{"compound": "SiBr3CH3 adsorbed on Si-terminated TaSi2(10-12)", "method": "detailed balance with unit sticking on r2SCAN+rVV10//rev-vdW-DF2", "remark": "the same calculation in rev-vdW-DF2 missed its lab check on binding energies", "log10 of the rate constant for desorption in s⁻¹ at 200 °C": 11.9, "log10 of the rate constant for desorption in s⁻¹ at 300 °C": 12.7, "log10 of the rate constant for desorption in s⁻¹ at 400 °C": 13.2}
{"compound": "Ru(tmm)(CO)3 adsorbed on Ru(10-11)", "system": "tmm: trimethylenemethane", "method": "detailed balance with unit sticking on optB88-vdW//rev-vdW-DF2", "remark": "the same calculation in rev-vdW-DF2 missed its lab check on binding energies", "log10 of the rate constant for desorption in s⁻¹ at 200 °C": -24.0, "log10 of the rate constant for desorption in s⁻¹ at 300 °C": -16.4, "log10 of the rate constant for desorption in s⁻¹ at 400 °C": -11.2}
{"compound": "Pt(111) with adsorbed SiH3OC(CH3)(CHC(CH3)(O))", "method": "detailed balance with unit sticking on r2SCAN+rVV10//rev-vdW-DF2", "remark": "the same calculation in rev-vdW-DF2 missed its lab check on binding energies; a lower, chelated state may have been missed", "log10 of the rate constant for desorption in s⁻¹ at 200 °C": 0.9, "log10 of the rate constant for desorption in s⁻¹ at 300 °C": 3.8, "log10 of the rate constant for desorption in s⁻¹ at 400 °C": 5.9}
{"compound": "BF3 adsorbed on the Mo (321) facet", "method": "detailed balance with unit sticking on rev-vdW-DF2", "remark": "this method missed its lab check on binding energies", "log10 of the rate constant for desorption in s⁻¹ at 200 °C": 8.2, "log10 of the rate constant for desorption in s⁻¹ at 300 °C": 9.6, "log10 of the rate constant for desorption in s⁻¹ at 400 °C": 10.4}
{"compound": "WO2F adsorbed on the W (110) facet", "method": "detailed balance with unit sticking on optB88-vdW//rev-vdW-DF2", "remark": "the same calculation in rev-vdW-DF2 missed its lab check on binding energies", "log10 of the rate constant for desorption in s⁻¹ at 200 °C": -35.7, "log10 of the rate constant for desorption in s⁻¹ at 300 °C": -26.2, "log10 of the rate constant for desorption in s⁻¹ at 400 °C": -19.6}
{"compound": "SiClI3* on Si-terminated CoSi2(111)", "method": "detailed balance with unit sticking on optB88-vdW//rev-vdW-DF2", "remark": "the same calculation in rev-vdW-DF2 missed its lab check on binding energies", "log10 of the rate constant for desorption in s⁻¹ at 200 °C": 9.3, "log10 of the rate constant for desorption in s⁻¹ at 300 °C": 10.6, "log10 of the rate constant for desorption in s⁻¹ at 400 °C": 11.5}
{"compound": "C2H6 on Al-terminated γ-TiAl(110)", "method": "detailed balance with unit sticking on rev-vdW-DF2", "remark": "this method missed its lab check on binding energies", "log10 of the rate constant for desorption in s⁻¹ at 200 °C": 12.2, "log10 of the rate constant for desorption in s⁻¹ at 300 °C": 12.3, "log10 of the rate constant for desorption in s⁻¹ at 400 °C": 12.4}
{"compound": "AlCl3 adsorbed on the Rh (111) facet", "method": "detailed balance with unit sticking on rev-vdW-DF2", "remark": "this method missed its lab check on binding energies; some starts fell apart, so it may be short-lived", "log10 of the rate constant for desorption in s⁻¹ at 200 °C": -5.6, "log10 of the rate constant for desorption in s⁻¹ at 300 °C": -1.8, "log10 of the rate constant for desorption in s⁻¹ at 400 °C": 0.8}
{"compound": "CH3NC(CH3)NCH2 adsorbed on the Ir (111) facet", "method": "detailed balance with unit sticking on RPBE//rev-vdW-DF2", "remark": "the same calculation in rev-vdW-DF2 missed its lab check on binding energies", "log10 of the rate constant for desorption in s⁻¹ at 200 °C": 3.2, "log10 of the rate constant for desorption in s⁻¹ at 300 °C": 6.0, "log10 of the rate constant for desorption in s⁻¹ at 400 °C": 8.0}
{"compound": "CoCp2 adsorbed on Al/Co-terminated CoAl(110)", "method": "detailed balance with unit sticking on r2SCAN+rVV10//rev-vdW-DF2", "remark": "the same calculation in rev-vdW-DF2 missed its lab check on binding energies; the program warned about an electronic state; the slab's lower magnetic state isn't used", "log10 of the rate constant for desorption in s⁻¹ at 200 °C": 3.0, "log10 of the rate constant for desorption in s⁻¹ at 300 °C": 5.7, "log10 of the rate constant for desorption in s⁻¹ at 400 °C": 7.6}
{"compound": "HCl* on the Si-terminated hexagonal MoSi2(10-11) surface", "method": "detailed balance with unit sticking on r2SCAN+rVV10//rev-vdW-DF2", "remark": "the same calculation in rev-vdW-DF2 missed its lab check on binding energies; some starts fell apart, so it may be short-lived", "log10 of the rate constant for desorption in s⁻¹ at 200 °C": 11.5, "log10 of the rate constant for desorption in s⁻¹ at 300 °C": 11.8, "log10 of the rate constant for desorption in s⁻¹ at 400 °C": 12.1}
{"compound": "HCN adsorbed on the Al/Ir-terminated IrAl(110) surface", "method": "detailed balance with unit sticking on rev-vdW-DF2", "remark": "this method missed its lab check on binding energies", "log10 of the rate constant for desorption in s⁻¹ at 200 °C": 4.0, "log10 of the rate constant for desorption in s⁻¹ at 300 °C": 6.2, "log10 of the rate constant for desorption in s⁻¹ at 400 °C": 7.7}
{"compound": "C2H6/TiSi(210) adsorption system (Si-terminated surface, crystal axes chosen so that b < c < a)", "method": "detailed balance with unit sticking on rev-vdW-DF2", "remark": "this method missed its lab check on binding energies", "log10 of the rate constant for desorption in s⁻¹ at 200 °C": 11.4, "log10 of the rate constant for desorption in s⁻¹ at 300 °C": 11.9, "log10 of the rate constant for desorption in s⁻¹ at 400 °C": 12.3}
{"compound": "CH3NH2/HfSi(210) adsorption system (Si-terminated surface, crystal axes chosen so that b < c < a)", "method": "detailed balance with unit sticking on RPBE//rev-vdW-DF2", "remark": "the same calculation in rev-vdW-DF2 missed its lab check on binding energies", "log10 of the rate constant for desorption in s⁻¹ at 200 °C": 7.6, "log10 of the rate constant for desorption in s⁻¹ at 300 °C": 9.1, "log10 of the rate constant for desorption in s⁻¹ at 400 °C": 10.1}
{"compound": "CH3CH2CH2CH3 on the silicon-terminated (021) surface of C49-phase TiSi2 (lattice parameters a < c < b)", "method": "detailed balance with unit sticking on optB88-vdW//rev-vdW-DF2", "remark": "the same calculation in rev-vdW-DF2 missed its lab check on binding energies", "log10 of the rate constant for desorption in s⁻¹ at 200 °C": 11.1, "log10 of the rate constant for desorption in s⁻¹ at 300 °C": 11.8, "log10 of the rate constant for desorption in s⁻¹ at 400 °C": 12.2}
{"compound": "AlH2(CH3CH(CH3)O)* on Al-terminated Al3Ti(110)", "method": "detailed balance with unit sticking on optB88-vdW//rev-vdW-DF2", "remark": "the same calculation in rev-vdW-DF2 missed its lab check on binding energies", "log10 of the rate constant for desorption in s⁻¹ at 200 °C": -6.3, "log10 of the rate constant for desorption in s⁻¹ at 300 °C": -2.1, "log10 of the rate constant for desorption in s⁻¹ at 400 °C": 0.9}